When a nanosheet of Cl7FY8 is calculated with PBE, the mean nearest-neighbour (NN) spacing is 2.666 Å, the thickness d from the bottommost to the topmost atom is 6.371 Å, the cell parameter a is 7.472 Å, the average distance between Cl and its 3 nearest neighbours is 2.787 Å and the average distance between F and its 3 nearest neighbours is 2.323 Å.
We ran PBEsol on the (001) surface of Cu2MnSn in Cmcm (4.3 Å film) and found that its mean nearest-neighbour (NN) spacing is 2.597 Å, its film thickness (nucleus to nucleus) is 2.640 Å and its separation of the closest pair of atoms is 2.543 Å.
We ran PBEsol on a (100) film of Pt2GeSi (about 7 Å thick ({110} on the underlying tetragonal axes), with Ta for the outermost Ge) and found that its mean nearest-neighbour (NN) spacing is 2.478 Å, its thickness d from the bottommost to the topmost atom is 4.961 Å and its minimum distance d_min from a substitution site to any atom in the rest of the slab is 2.485 Å.
When the anti-rutile dititanium nitride (001) surface (6.1 Å thick layer) is calculated with PBE, the mean nearest-neighbour (NN) spacing is 1.982 Å, the film thickness (nucleus to nucleus) is 4.525 Å and the separation of the closest pair of atoms is 1.894 Å.
We ran PBE on the tetragonal molybdenum monoboride (110) surface (6.6 Å thick layer) and found that its mean nearest-neighbour (NN) spacing is 2.008 Å, its film thickness (nucleus to nucleus) is 5.369 Å and its separation of the closest pair of atoms is 1.764 Å.
When the (11-20) surface of HfTiC in R3m (7.9 Å film) is calculated with PBEsol, the mean nearest-neighbour (NN) spacing is 2.102 Å, the film thickness (nucleus to nucleus) is 6.379 Å and the separation of the closest pair of atoms is 2.006 Å.
When the rhombohedral antimony (0001) surface in R-3m (11.0 Å thick layer) is calculated with PBEsol, the mean nearest-neighbour (NN) spacing is 2.912 Å, the film thickness (nucleus to nucleus) is 8.915 Å and the separation of the closest pair of atoms is 2.907 Å.
We ran PBEsol on the orthorhombic platinum silicide (100) surface in Pnma (14.0 Å thick layer) and found that its mean nearest-neighbour (NN) spacing is 2.395 Å, its film thickness (nucleus to nucleus) is 12.99 Å and its separation of the closest pair of atoms is 2.341 Å.
When the h-BN-type magnesium oxide (10-10) surface (15.2 Å thick layer) is calculated with PBE, the mean nearest-neighbour (NN) spacing is 2.013 Å, the film thickness (nucleus to nucleus) is 13.16 Å and the separation of the closest pair of atoms is 1.977 Å.
When the (11-20) surface of InGa2Al2As5 in R3m (4.0 Å film) is calculated with LDA, the mean nearest-neighbour (NN) spacing is 2.400 Å, the film thickness (nucleus to nucleus) is 2.865 Å and the separation of the closest pair of atoms is 2.373 Å.
When the (100) surface of TiO2(B) in C2/m (11.7 Å film) is calculated with PBEsol, the mean nearest-neighbour (NN) spacing is 1.835 Å, the film thickness (nucleus to nucleus) is 10.09 Å and the separation of the closest pair of atoms is 1.725 Å.
We ran r²SCAN on a (110)-oriented surface of Li2SiO3 (lithium metasilicate) in Cmc2_1 (9.2 Å thick layer) and found that its mean nearest-neighbour (NN) spacing is 1.685 Å, its film thickness (nucleus to nucleus) is 7.944 Å and its separation of the closest pair of atoms is 1.559 Å.
When the L12 In3Y (111) surface (5.3 Å thick layer) is calculated with PBEsol, the mean nearest-neighbour (NN) spacing is 3.005 Å, the film thickness (nucleus to nucleus) is 2.860 Å and the separation of the closest pair of atoms is 2.981 Å.
We ran PBEsol on a nanosheet of GeSSeSn and found that its mean nearest-neighbour (NN) spacing is 2.520 Å, its thickness d from the bottommost to the topmost atom is 2.886 Å, its cell parameter a is 5.755 Å, its b is 8.981 Å, its average distance between Sn and its 3 nearest neighbours is 2.729 Å and its average distance between Ge and its 3 nearest neighbours is 2.556 Å.
We ran PBE+D3(BJ) on a sheet of 1T-HfS2 in P-3m1 (1 layer) and found that its mean nearest-neighbour (NN) spacing is 2.541 Å, its thickness d from the bottommost to the topmost atom is 2.908 Å and its cell parameter a is 3.609 Å.
When a (110)-oriented surface of SnWO4 (tin tungstate) in I4_1md (4.8 Å thick layer) is calculated with r²SCAN, the mean nearest-neighbour (NN) spacing is 1.829 Å, the film thickness (nucleus to nucleus) is 4.984 Å and the separation of the closest pair of atoms is 1.735 Å.
We ran LDA on a (001)-oriented surface of SeS (selenium monosulfide) in P4/mmm (11.0 Å thick layer) and found that its mean nearest-neighbour (NN) spacing is 2.521 Å, its film thickness (nucleus to nucleus) is 8.041 Å and its separation of the closest pair of atoms is 2.323 Å.
We ran r2SCAN+D3(BJ) on a nanosheet of MoSe2 (molybdenum diselenide) in P2_1/m (1-layer slab) and found that its mean nearest-neighbour (NN) spacing is 2.535 Å, its thickness d from the bottommost to the topmost atom is 3.718 Å, its cell parameter a is 3.278 Å and its b is 5.922 Å.
We ran PBEsol on the intermetallic IrCu (11-20) surface in P-6m2 (4.0 Å thick layer) and found that its mean nearest-neighbour (NN) spacing is 2.469 Å, its film thickness (nucleus to nucleus) is 2.458 Å and its separation of the closest pair of atoms is 2.429 Å.
When the (100) surface of TiMoC in I-4m2 (8.5 Å film) is calculated with PBE, the mean nearest-neighbour (NN) spacing is 2.046 Å, the film thickness (nucleus to nucleus) is 6.645 Å and the separation of the closest pair of atoms is 1.995 Å.
We ran PBE on a (11-20)-oriented surface of scandium thallium sulfide ScTlS2 in P6_3/mmc (9.5 Å thick layer) and found that its mean nearest-neighbour (NN) spacing is 2.640 Å, its film thickness (nucleus to nucleus) is 9.152 Å and its separation of the closest pair of atoms is 2.434 Å.
We ran r²SCAN on the (100) surface of Ti3CN2 in C2/m (13.5 Å film) and found that its mean nearest-neighbour (NN) spacing is 2.064 Å, its film thickness (nucleus to nucleus) is 12.11 Å and its separation of the closest pair of atoms is 1.980 Å.
We ran PBE on a (110)-oriented surface of CdO (cadmium oxide) in Fm-3m (11.8 Å thick layer) and found that its mean nearest-neighbour (NN) spacing is 2.332 Å, its film thickness (nucleus to nucleus) is 9.971 Å and its separation of the closest pair of atoms is 2.283 Å.
When a (11-20) film of AlCu (about 8 Å thick ({110} on the underlying cubic axes), with Pt for the outermost Cu) is calculated with PBEsol, the mean nearest-neighbour (NN) spacing is 2.528 Å, the thickness d from the bottommost to the topmost atom is 7.170 Å and the minimum distance d_min from a substitution site to any atom in the rest of the slab is 2.451 Å.
We ran PBEsol on the intermetallic Y2CoAgBi2 (11-20) surface in R3m (4.6 Å thick layer) and found that its mean nearest-neighbour (NN) spacing is 2.616 Å, its film thickness (nucleus to nucleus) is 2.869 Å and its separation of the closest pair of atoms is 2.388 Å.
When a (110)-oriented surface of magnesium zinc oxide Mg4ZnO5 in I4/m (9.4 Å thick layer) is calculated with PBEsol, the mean nearest-neighbour (NN) spacing is 2.016 Å, the film thickness (nucleus to nucleus) is 8.642 Å and the separation of the closest pair of atoms is 1.942 Å.
We ran PBEsol on the (101) surface of β-BaZn2As2 in I4/mmm (7.8 Å film) and found that its mean nearest-neighbour (NN) spacing is 2.635 Å, its film thickness (nucleus to nucleus) is 6.752 Å and its separation of the closest pair of atoms is 2.408 Å.
When a nanosheet of SSeZr in Cm (number of layers: 2) is calculated with rVV10, the mean nearest-neighbour (NN) spacing is 2.624 Å, the thickness d from the bottommost to the topmost atom is 9.302 Å and the average interlayer distance d is 6.053 Å.
We ran PBE+D3(BJ) on a nanosheet of silver copper fluoride AgCuF4 in P2_1/c (number of layers: 2) and found that its mean nearest-neighbour (NN) spacing is 1.906 Å, its thickness d from the bottommost to the topmost atom is 4.519 Å and its average interlayer distance d is 3.066 Å.
When the (0001) surface of hcp La in P63/mmc (9.1 Å film) is calculated with PBE, the mean nearest-neighbour (NN) spacing is 3.705 Å, the film thickness (nucleus to nucleus) is 5.982 Å and the separation of the closest pair of atoms is 3.705 Å.
When the (0001) surface of hexagonal La2O3 in P-3m1 (18.1 Å film) is calculated with PBEsol, the mean nearest-neighbour (NN) spacing is 2.414 Å, the film thickness (nucleus to nucleus) is 16.23 Å and the separation of the closest pair of atoms is 2.334 Å.
We ran PBE on the Heusler Ag2InLi (110) surface in Fm-3m (9.4 Å thick layer) and found that its mean nearest-neighbour (NN) spacing is 2.810 Å, its film thickness (nucleus to nucleus) is 7.820 Å and its separation of the closest pair of atoms is 2.779 Å.